Simulation summary

formula; space group; case; theory; remark; result; experiment
Na3Cu3P2Se4S4; P1; -; PBEsol+D3; doubtful: it includes the strain energy of another functional's geometry; E_form -0.52 eV/atom; -
Y2Pt3Cu(10-10) slab; P63/mmc; 14.1 Å slab; HSE06; -; computed electronic band gap 0.00 eV; -
IrPd3Al4; R3; -; r²SCAN+SOC; -; electronic density of states near the Fermi level (within about 0.4 eV) 0.366 states/eV per atom; -
Hf2SnSe6; -; vanadium incorporated on the tin sublattice in a sheet, 1 of 4 replaced; MACE-MPA-0 (machine-learned potential); -; substitutional energy -0.95 eV; -
TaMo2CN2; P-6m2; neutral nitrogen vacancy (V(N)), calculated in a cell of 24 atoms; PBEsol; -; electronic density of states near the Fermi level (within about 0.4 eV) 0.355 states/eV per atom; -
TiHf2NbO8(100) slab; Cmmm; 10.1 Å slab; optB88-vdW; -; WF 5.18 eV; -
Co3Ni(0001) slab; P63/mmc; 7.9 Å slab; PBEsol; -; "electronic density of states near the Fermi level (within about 0.2 eV) 0.922 states/eV per atom; spin polarisation of the electronic states near the Fermi level -65.18 %; maximum atom-resolved spin moment 1.754 μ_B"; -
TaWMo4Al2; R-3m; zirconium incorporated on the tantalum sublattice (Zr(Ta)), 1 of 4 replaced; HSE06; -; substitutional energy 0.81 eV; -
Fe5Sn(10-10) slab; P-3m1; 10.6 Å slab; HISS; -; "electronic density of states near the Fermi level (within about 0.2 eV) 0.237 states/eV per atom; spin polarisation of the electronic states near the Fermi level 13.28 %; maximum atom-resolved spin moment 3.099 μ_B"; -
GdTl9Te6; I4/m; cadmium incorporated on the thallium sublattice (Cd(Tl)) (9-fold site), 1 of 18 replaced; HSE06+SOC; -; "total magnetic moment per cell 12.99 μ_B; maximum atom-resolved spin moment 6.852 μ_B; max. abs. orbital moment on a single atom 0.013 μ_B"; -
PdHg(001) slab; P213; 13.0 Å slab; MS-PBEl; doubtful: it includes the strain energy of another functional's geometry; specific surface energy 0.63 J m⁻²; -
Ba3Sr(11-20) slab; P-6m2; 4.3 Å slab; r2SCAN; -; specific surface energy 0.36 J m⁻²; -
CdZn4Se2Te3(11-20) slab; R3m; 6.3 Å slab; LDA; -; EA 3.89 eV; -
Nb2IrCo3; P63/mmc; -; MACE-MPA-0 (machine-learned potential); -; E_form -0.27 eV/atom; -
RbMgCrBr6; -; (11-20) film, ~10 Å thick, outermost Br replaced by I; HSE06; -; maximum atom-resolved spin moment 3.031 μ_B; -
half-Heusler TiPtGe; -; chromium incorporated on the germanium sublattice (Cr(Ge)), 1 of 8 replaced; r2SCAN; -; "unit cell dimension a 5.965 Å; mean distance between the dopant and its 4 nearest neighbours 2.575 Å; change in average atomic volume 0.907 %"; -
SbTeI; C2/m; -; HISS; -; "computed largest spacing between adjacent energy levels near the Fermi level 1.395 eV; computed energy of the lowest unoccupied state relative to the highest occupied state 1.395 eV"; SbTeI (phase not stated): optical gap = 1.25 eV (along c, light polarised E parallel to c)
Pd2AuTe6; P-31m; neutral interstitial hydrogen (H(i)), 27-atom simulation cell, with respect to the elemental phases; PBEsol; -; formation energy 0.84 eV; -
CoPt3; P4/mmm; -; PBEsol; -; lowest zone-centre optic mode frequency (negative when imaginary) 85.57 cm^-1; -
Ti3AlN; Cmcm; -; PBEsol; -; "electronic density of states near the Fermi level (within about 0.4 eV) 0.647 states/eV per atom; shear modulus (VRH average) 106.1 GPa; Young's modulus (Voigt–Reuss–Hill average) 259.0 GPa; Poisson's ratio (Voigt–Reuss–Hill average) 0.221; aggregate compressional wave velocity V_P 8.099 km s⁻¹; transverse wave speed c_T in a polycrystalline solid 4.848 km s⁻¹"; -
RbSbS2; P-1; arsenic incorporated on the sulfur sublattice (As(S)) (site 3 of 4), 1 of 16 replaced; DD-RSH-CAM; doubtful; computed largest spacing between adjacent energy levels near the Fermi level 1.638 eV; -
Mg2Pd4In3(11-20) slab; P-3m1; 9.1 Å slab; r2SCAN; -; electronic density of states near the Fermi level (within about 0.2 eV) 0.380 states/eV per atom; -
Ti2Ta; P6/mmm; (10-11) surface, 11.3 Å film; HSE06; -; computed electronic band gap 0.00 eV; -
MoP2; Cmc21; zirconium incorporated on the molybdenum sublattice (Zr(Mo)), 1 of 12 replaced; PBEsol; -; electronic density of states near the Fermi level (within about 0.4 eV) 0.219 states/eV per atom; -